First-principles data

With rev-vdW-DF2, we obtain for SiIN(CH3)2 adsorbed on Si-terminated ZrSi2(021) (axes c < a < b) a net Bader charge of the adsorbate of -0.15 e, a work function change upon adsorption at one adsorbate per 0.92 nm² of -0.46 eV and a highest harmonic wavenumber of the adsorbate of 2985 cm-1.
With r2SCAN+rVV10, we obtain for a perovskite SrTiO₃ supercell of 4 formula units with 1 Ti replaced by Y and another 1 by Ta (lowest-energy configuration found, zero stress, space group P1, pseudocubic axes with a ≤ b ≤ c) (remark: not checked against measurements) an a-axis lattice constant of 4.012 Å, a length of lattice vector b of 4.020 Å, a length of lattice vector c of 4.030 Å, a cell volume divided by the number of formula units of 64.99 Å^3, an avg. ∠M–X–M (X = anion linking MX₆ octahedra) of 160.8 degrees and a largest departure of a unit-cell angle from 90° of 0.3 degrees.
Calculations on gaseous CoCl2 (name: cobalt dichloride) with r2SCAN-D4//ωB97X-D3(BJ) (remark: not checked against measurements; an electronic state is unsure) yield a vertical detachment energy (VDE) of the anion of 2.70 eV.
With ωB97X-D3(BJ), we obtain for the product complex of the gas-phase protolysis Ru(EtCp)(dmpd) + HCl → Ru(EtCp)Cl + Hdmpd (singlet; Hdmpd: 2,4-dimethyl-1,3-pentadiene, dmpd: 2,4-dimethylpentadienyl) a H-C internuclear distance for the bond formed in going from reactants to products of 1.10 Å and a H–C Mayer BO (bond made in the reaction) of 0.95.
With r2SCAN-D4//ωB97X-D3(BJ), we obtain for the gas-phase ion-pair formation e⁻ + Hf(SiMe3)Cl3 → Hf(SiMe3)Cl2⁺ (rearranged) + Cl⁻ + e⁻ (remark: not checked against measurements) a thermochemical onset at 0 K of 8.02 eV.
Calculations on the reaction Ru(tmm)(CO)3 → Ru(tmm)(CO)3* (between the inhibitors; Ru(tmm)(CO)3 = tricarbonyl(trimethylenemethane)ruthenium) at a full inhibitor layer of thiophene (bound by thiophene → C4H4S*; 2.5 per nm²), less one molecule per cell, on clean Ru(0001) (lateral cell area 1.57 nm², under 10 Pa of gas) with transition-state theory on r2SCAN+rVV10 (remark: not checked against measurements; from a constrained structure, not a true saddle; the product can fall back, so it assumes a further step that takes 1 s; the top may be a constrained point on the way into the layer; with estimated vibrations) yield a log10 of the site-normalised net rate (s⁻¹) at 150 °C, parallel reactions not considered of 4.2, a log10 of the site-normalised net rate (s⁻¹) at 250 °C, parallel reactions not considered of 4.0 and a log10 of the site-normalised net rate (s⁻¹) at 350 °C, parallel reactions not considered of 1.6.
Calculations on Cu on the Si site (Cu_Si) in 4H-SiC (2b site, CN = 4 (C), d_avg = 1.89 Å) with r²SCAN yield a Bader charge of the Cu atom in charge state 0 of 0.70 e, a Bader charge of the Cu atom in charge state -1 of 0.68 e, a Bader charge of the Cu atom in charge state -2 of 0.61 e and a Bader charge of the Cu atom in charge state -3 of 0.47 e.
With vdW-DF2, we obtain for tBuCOOH adsorbed on bare Mo(110) (molecularly adsorbed at 0.89 per nm²) (remark: the same calculation in r2SCAN+rVV10 missed its lab check) a ΔE_ads (negative means binding) of -1.26 eV.
Calculations on the reaction [C4H9O3P]H* + Mo(NtBu)2(NMe2)2 → [C4H9O3P]Mo(NtBu)2(NMe2)* + HNMe2 (Mo(NtBu)2(NMe2)2 = bis(tert-butylimido)bis(dimethylamido)molybdenum) at a full inhibitor layer of butylphosphonic acid (bound by BuPO3H2 + OH* → PC4H10O3* + H2O; 3.4 per nm²), less one molecule per cell, on a-SiO₂ with a surface OH coverage of 4.1 per nm² (lateral cell area 1.45 nm², under 10 Pa of gas) with transition-state theory on ωB97M-V//r2SCAN+rVV10 (remark: not checked against measurements; a lower path may exist; from a constrained structure, not a true saddle; one patch of a glass that a learned potential made; the slab has a lower form; the top may be a constrained point on the way into the layer; with estimated vibrations) yield an Arrhenius activation energy referenced to the adsorbed state at 250 °C of 0.41 eV, a log10(k/s⁻¹) from the adsorbed state at 250 °C of 3.8 and a decadic logarithm of the reaction probability per incident molecule at 250 °C of -5.3.
With HSE06 (relaxed in HSE06), we obtain for interstitial H in amorphous Ga-Zn oxide (Ga:Zn = 1:5) (Fermi level at the conduction band minimum, against ½H2) (remark: a learned potential made the glass; not checked against measurements) a formation energy spread (1σ) over sites at charge +1 of 0.27 eV and a formation energy standard deviation across sites (charge -1, -1 state restricted to the hydride) of 0.31 eV.
Calculations on Co(CO)(NO)* → Co(NO)* + CO* on Co/Si-terminated CoSi₂(110) with harmonic transition-state theory on RPBE//rev-vdW-DF2 (remark: the surface itself rearranges; the saddle is mainly another motion than the bond's breaking) yield a decadic logarithm of the forward rate coefficient in s⁻¹ at 200 °C of 10.1, a decadic logarithm of the forward rate coefficient in s⁻¹ at 300 °C of 10.5, a decadic logarithm of the forward rate coefficient in s⁻¹ at 400 °C of 10.8 and a log10 of the site-normalized backward rate constant in s⁻¹ at unit coverages, 300 °C of 4.6.
Calculations on the reaction O-H* + RuO4 → O-RuO3(OH)* on a-HfO₂ with a surface OH coverage of 6.7 per nm² (lateral cell area 1.19 nm², under 10 Pa of gas) with transition-state theory on r2SCAN+rVV10 (remark: this method missed its lab check on sticking probabilities; a structure isn't fully relaxed; one patch of a glass that a learned potential made; the product can fall back, so it assumes a further step that takes 1 s) yield a log10 of the site-normalised net rate (s⁻¹) at 150 °C, parallel reactions not considered of -13.8, a log10 of the site-normalised net rate (s⁻¹) at 250 °C, parallel reactions not considered of -13.8, a log10 of the site-normalised net rate (s⁻¹) at 350 °C, parallel reactions not considered of -13.8 and a log10 of the site-normalised net rate (s⁻¹) at 450 °C, parallel reactions not considered of -13.7.
With r2SCAN with spin–orbit coupling + Boltzmann transport with a constant mean free path, we obtain for YNi₂Al₃ in P6/mmm (r2SCAN-relaxed structure) (remark: not checked against measurements) a transverse orbital magnetoresistance Δρ/ρ at Bλ = 100 T nm (averaged over three axes) of 6.0 %, a transverse orbital magnetoresistance Δρ/ρ at Bλ = 1000 T nm (averaged over three axes) of 100 %, a three-axis-averaged longitudinal orbital magnetoresistance at Bλ = 100 T·nm of 2.6 % and a three-axis-averaged longitudinal orbital magnetoresistance at Bλ = 1000 T·nm of 31 %.
With r2SCAN with HSE06 band edges, we obtain for C on the Ta site (C_Ta) in ferroelectric LiTaO₃ (optimal growth conditions for doping, C at -2.21 eV and Ta at -8.12 eV on a chemical-potential scale where the pure elements are 0) (remark: not checked against measurements) a formation energy (charge +3, Fermi level at VBM) of -1.74 eV, a formation energy (charge +2, Fermi level at VBM) of 0.35 eV, a formation energy (charge -1, Fermi level at VBM) of 5.02 eV and a formation energy with the Fermi level at midgap of 2.30 eV.
Calculations on one Mo atom on suspended single-layer 1H-MoSe₂ with one O substituting for Se on the upper side (as-landed position, atom supplied from below) with r2SCAN+rVV10 yield a QTAIM charge of Mo of 0.50 e, a Hirshfeld spin moment of Mo of 4.60 Bohr magnetons, a total spin moment of the cell of 6 Bohr magnetons and a shortest Mo–Se interatomic distance of 2.67 Å.
Calculations on polar orthorhombic (Pca21) ZrO₂ with Ca on 6.25% of the cation sites and compensating vacancies on 3.12% of the O sites (zero external stress, single Zr₃₀Ca₂O₆₂ SQS cell, concerted ferroelectric switching by O migration across the cation layers via Pbcm) with GGA-PBEsol (remark: not checked against measurements; the polar phase is strongly distorted) yield a polarization reversal barrier of 152.9 meV per formula unit, an energy offset of the reversed-polarization state from the starting state, without dopant migration of 8.0 meV per formula unit and a half the switched polarization along c of 76.7 μC/cm².
Calculations on the first transition state in the aqueous oxidation of the Si-P bond of SiH2(OH)-PH2 (a cluster model of phosphorus-doped silicon) by HO2⁻ (3 further explicit waters, etchant at 1 mol/L, multistep oxidation; at this point: Si-O forms) with ωB97M-V/SMD//B3LYP-D4 yield a Wiberg bond index of the Si–P bond to the leaving group of 0.93, an IAO partial charge of the central Si of 1.01 e, a net atomic charge of the leaving P from IAO population analysis of -0.19 e and a Wiberg bond index of the forming Si–O bond of 0.13.
With CCSD(T)//ωB97X-D3(BJ), we obtain for gas-phase negative ion formation via e⁻ + MoO₂ClI → MoOClI + O⁻ (remark: not checked against measurements; some of this molecule's thresholds have a large triples correction) a thermochemical onset at 0 K of 4.75 eV.
Calculations on Pb-doped monoclinic ZrO₂ (P21/c) with Pb on 9.38% of cation sites and charge-compensating vacancies on 4.69% of O sites (fully relaxed Zr₂₉Pb₃O₆₁ supercell, one special quasi-random structure) with GGA-PBEsol yield an εr^S (static, mean) of 22.7, a smallest principal component of the clamped static dielectric tensor of 19.3, an intermediate principal value of the clamped static dielectric tensor of 24.3 and a largest principal static relative permittivity ε^S of 24.7.
Calculations on an Os monomer at an A step, the kind with square microfacets, on Os(0001) with r2SCAN+rVV10 (remark: this method missed its lab check on barriers) yield an upper-terrace diffusion barrier (hopping) of 0.847 eV, a diffusion barrier for hopping along the lower step edge of 1.670 eV, a step-descent barrier by exchange, from the upper step edge of 0.921 eV and an Ehrlich–Schwöbel barrier via atomic exchange (saddle-point energy at the step minus that on the terrace) of -0.206 eV.
Calculations on an O atom (bonded to 2 In and 2 Zn; 2.85 Å from the defect) at an O vacancy holding two H (charge +2; as one H on metal and a hydroxyl; the missing O was bonded to 3 In and 1 Ga; nearest metals Ga at 1.8 Å, In at 2.3 Å, In at 2.5 Å, In at 2.5 Å and Ga at 3.6 Å) in amorphous mixed oxide of indium, gallium and zinc in the atomic proportions 2:1:2 with r²SCAN (remark: such values missed their lab check; a learned potential made the glass; the sign means little, as η is near 1) yield a ¹⁷O NMR quadrupolar coupling parameter C_Q of 1.16 MHz and a quadrupole asymmetry parameter η of 0.98.
Calculations on the reaction HfCp(NMe2)3 → Hf(C5H5)(NMe2)2* + NMe2* (HfCp(NMe2)3 = (cyclopentadienyl)tris(dimethylamido)hafnium) on bare (001) face of TiSi₂ in the C54 structure (Strukturbericht notation) (lateral cell area 1.57 nm², under 10 Pa of gas) with transition-state theory on rev-vdW-DF2//r2SCAN+rVV10 (remark: this method missed its lab check on sticking probabilities; a higher saddle may lie on the way; other bonds change too; the adsorbed molecule has a nearly broken bond; the product can fall back, so it assumes a further step that takes 1 s; the slab has a lower form) yield a log10 of the site-normalised net rate (s⁻¹) at 150 °C, parallel reactions not considered of 2.9, a log10 of the site-normalised net rate (s⁻¹) at 250 °C, parallel reactions not considered of 2.2, a log10 of the site-normalised net rate (s⁻¹) at 350 °C, parallel reactions not considered of 0.6 and a log10 of the site-normalised net rate (s⁻¹) at 450 °C, parallel reactions not considered of -2.0.
With B2GP-PLYP-D3(BJ)//ωB97X-D3(BJ), we obtain for the gas-phase dissociative electron attachment e⁻ + Ir(MeCp)2 → Ir(MeCp) + MeCp⁻ (remark: not checked against measurements) a thermochemical onset at 0 K of 3.32 eV.
Calculations on yttrium substituted for hafnium at the head-to-tail 90° domain wall on the (011) plane of Hf₀.₅Zr₀.₅O₂ (space group Pca2_1) (a twin that exchanges b and c, by the operation (a,c,b), cations ordered in planes that alternate along a, charge -1, defect at (0, 0, 0) of the non-polar parent's cell, one defect per 75 Å² of wall) with r2SCAN on r2SCAN+rVV10 geometries (remark: not checked against measurements; the periodic cell distorts the wall's potential step; uncorrected for its images' field, which can attract the wall) yield a magnitude of ΔE between the domains on either side of the wall of 0.000 eV.